Computed values

* Ru4Rh2NiAl7 (space group C2/m): GGA-PBEsol average Rh-site bond length (8 nearest neighbors) 2.566 Å
* zinc aluminate spinel (space group Fd-3m), +1.2% (111) biaxial strain: HSE calculated bandgap energy 5.69 eV
* IrMn (space group P4/mmm), +2.4% shear strain between [110] and [001]: PBEsol+DMFT calculated bandgap energy 0.00 eV
* HfFeIr2Co2Al2 (space group P-4m2): RPA@PBEsol (remark: doubtful: it includes the strain energy of another functional's geometry) E_f -0.59 eV per atom
* Zr6GaSi (space group P-6m2): r²SCAN DOS near EF (about ±0.2 eV) 0.587 states/eV per atom
* MgSn2As2 (space group Cmc21), +1% [100] uniaxial strain: GGA-PBEsol (remark: doubtful) E_strained − E_unstrained 0.484 meV/atom
* In4Cd3 (space group R-3m), at 3 GPa: r²SCAN mass density 8.001 g/cc, average distance from each atom to its closest neighbor 3.101 Å, (V − V0)/V0 -6.613 %
* LiYbSe2 (space group R-3m): HSE me* 0.40 m₀
* CsMnBr3 (caesium manganese bromide) (space group P63/mmc), +1% (0001) biaxial strain: GGA-PBEsol (remark: not the ground state) magnetic moment 1.00 Bohr magnetons per atom
* BaSrTl4Te4 (space group P2/m): HSE calculated direct band gap 1.936 eV, directionally averaged hole effective mass (harmonic mean) 0.288 m₀
* Co7Ag (space group Fmm2), +3% (001) biaxial strain: EAM (force field) cell volume per atom 12.3 Å³ per atom
* β′-TiCu4: GGA-PBEsol DOS near EF (about ±0.2 eV) 0.514 states/eV per atom